Computed values

According to PET-MAD-S 1.6 (machine-learned potential), MgZr2N (R3m) has a B_0 of 95 GPa.